Q: What does r²SCAN+rVV10 give for monoclinic C10H6O4 (P2_1/c)?
A: The effective electron mass at 6° to the a direction is 1.3 mₑ and the electron mass 6° off the ab-plane normal is 5.2 mₑ.

Q: What does r²SCAN+U give for monoclinic NiLuF6 (C2/m)?
A: The CB effective mass me* at 8° from the a* direction is 1.3 mₑ, the electron effective mass along b is 2.2 mₑ and the electron effective mass along a direction 8° from [001] is 2.8 mₑ.

Task: estimate the r2SCAN result for CrTiVSe4 (Cm).
Answer: electron effective mass along b 0.82 mₑ, electron m* at 31° relative to [101] 2.3 mₑ and electron m* at 12° relative to [10−1] 15 mₑ

Task: estimate the r2SCAN result for tetragonal AuAg2AsS4 (I-4).
Answer: in-plane electron effective mass m*ab 0.083 mₑ and electron effective mass along [001] 0.12 mₑ

Task: estimate the r²SCAN+rVV10 result for K2CaNpSe4 (P2/m).
Answer: electron effective mass along b 3.4 mₑ and effective electron mass at 2° to the a direction 4.4 mₑ

Task: estimate the r2SCAN result for Zn4OF6 (P42/nmc).
Answer: in-plane electron effective mass m*ab 0.40 mₑ and electron effective mass along [001] 0.42 mₑ

Task: estimate the r2SCAN result for monoclinic TiScLa2S6 (P2_1/c).
Answer: electron mass 11° off the ab-plane normal 1.8 mₑ, electron effective mass along b 3.0 mₑ and effective electron mass at 11° to the a direction 3.9 mₑ

Q: What does r²SCAN+rVV10 give for hexagonal PdBaTe (P-6m2)?
A: The in-plane electron effective mass m*ab is 0.44 mₑ and the electron effective mass along [001] is 1.3 mₑ.

Q: What does r2SCAN give for tetragonal Ga2BiS4 (P4/nnc)?
A: The in-plane electron effective mass m*ab is 3.6 mₑ and the electron effective mass along [001] is 2.3 mₑ.

Q: What does r²SCAN+rVV10 give for orthorhombic C10H8CdN6S2 (Cmce)?
A: The conduction-band effective mass along a is 1.2 mₑ, the electron effective mass along [001] is 3.3 mₑ and the electron effective mass along b is 45 mₑ.

Q: What does r2SCAN give for tetragonal MgSrF4 (I4_1/a)?
A: The in-plane electron effective mass m*ab is 0.54 mₑ and the electron effective mass along [001] is 0.55 mₑ.

Q: What does r2SCAN give for KCrSnS4 (Pm)?
A: The conduction-band effective mass along a is 0.41 mₑ, the electron effective mass along b is 0.60 mₑ and the out-of-plane (⊥ ab) electron effective mass m* is 4.7 mₑ.

Task: estimate the r²SCAN+U+rVV10 result for rhombohedral VTlRb2I6 (R-3).
Answer: in-plane electron effective mass m*ab 28 mₑ

Task: estimate the r2SCAN result for orthorhombic Ac2LiCsO4 (Cmcm).
Answer: conduction-band effective mass along a 0.43 mₑ, electron effective mass along b 0.98 mₑ and electron effective mass along [001] 1.3 mₑ

Q: What does r2SCAN give for triclinic Np4CdO12 (P-1)?
A: The electron m* at 2° relative to [110] is 2.9 mₑ, the electron m* at 5° relative to [011] is 6.6 mₑ and the electron m* at 4° relative to [101] is 18 mₑ.

Task: estimate the r²SCAN+rVV10 result for monoclinic B2H6 (P2_1/c).
Answer: electron effective mass along b 1.6 mₑ, CB effective mass me* at 12° from the a* direction 2.2 mₑ and electron effective mass along a direction 12° from [001] 2.8 mₑ

Task: estimate the r²SCAN+rVV10 result for triclinic C12H8FN2O2V (P-1).
Answer: electron m* at 15° relative to [10−1] 3.4 mₑ and electron m* at 6° relative to [101] 14 mₑ

Task: estimate the r²SCAN+rVV10 result for monoclinic C9H19O4PSi (P2_1).
Answer: electron effective mass along [001] 3.1 mₑ, electron effective mass along b 7.6 mₑ and electron effective mass perpendicular to the bc plane 23 mₑ

Task: estimate the r²SCAN+U+rVV10 result for Mn(N2H5)2(SO4)2 (P-1).
Answer: electron m* at 17° relative to [11−1] 0.61 mₑ, electron m* at 21° relative to [111] 0.64 mₑ and electron m* at 5° relative to [1−10] 1.9 mₑ

Q: What does r2SCAN give for rhombohedral WZr3Ca3N8 (R-3m)?
A: The in-plane electron effective mass m*ab is 0.35 mₑ and the electron effective mass along [001] is 0.49 mₑ.

Task: estimate the r²SCAN+rVV10 result for trigonal MgTbKBr6 (P-31c).
Answer: in-plane electron effective mass m*ab 1.8 mₑ and electron effective mass along [001] 6.3 mₑ

Task: estimate the r2SCAN result for tetragonal Li2NaAsS4 (I-42m).
Answer: in-plane electron effective mass m*ab 0.73 mₑ and electron effective mass along [001] 0.57 mₑ

Q: What does r2SCAN give for monoclinic Pu4CaO12 (C2/m)?
A: The electron effective mass along b is 2.5 mₑ.

Q: What does r2SCAN give for orthorhombic V4AmY3O16 (C222)?
A: The conduction-band effective mass along a is 26 mₑ and the electron effective mass along b is 31 mₑ.